Q: What does HISS give for KLiCu2Br4 (I222) (remark: without LO-TO splitting)?
A: The highest zone-center phonon frequency is 309 cm-1.

Q: What does PET-MAD-S 1.6+D3(BJ) (machine-learned potential) give for CsK2InCl6 (R3, No. 146) (remark: without LO-TO splitting)?
A: The highest zone-center phonon frequency is 271 cm-1.

Q: What does DFT-PBEsol give for ordered Rb0.5Cs0.5IO3 (Pm, No. 6) (remark: without LO-TO splitting)?
A: The highest zone-center phonon frequency is 765 cm-1.

Task: estimate the DFT (r2SCAN) result for Na2H2S (C2/c, No. 15) (remark: without LO-TO splitting).
Answer: highest zone-center phonon frequency 4204 cm-1